First-principles data

Crystal & Theory & Work of separation [J/m²] & Shortest distance across [Å] & Interface dipole [eV] \\
\hline
PdS2(001)/BaSnO3(110) interface & r2SCAN+rVV10 & 0.417 & 1.59 & 0.314 \\